First-principles data

formula; system; functional; remark; ¹¹⁵In isotropic hyperfine coupling constant [MHz]; smallest-magnitude principal value of the ¹¹⁵In hyperfine tensor [MHz]; principal hyperfine parameter Aii of ¹¹⁵In (second largest in magnitude) [MHz]; ¹¹⁵In A-tensor principal value (largest by absolute value) [MHz]
amorphous form of InGaZnO4; "In atom (neighbours O at 2.11, 2.14, 2.23, 2.24, 2.28 and 2.35 Å; nearest metal Ga at 3.03 Å; 5.74 Å from the defect) at an O vacancy with one H 2.5 Å away (charge 0; as H on metal; the missing O was bonded to 2 In and 2 Zn; the metals nearest to the vacant site are In at 2.3 Å, Zn at 2.4 Å, Zn at 2.4 Å, In at 2.8 Å and Zn at 2.9 Å)"; HSE06 on r2SCAN geometries; "not checked against measurements; a learned potential made the glass; it may ionize in a larger cell; this method's Ga and In couplings were 30 to 70% too small in two measured radicals; the isotropic part lacks core polarization; this form is never the stable one in HSE06"; 237; 232; 232; 247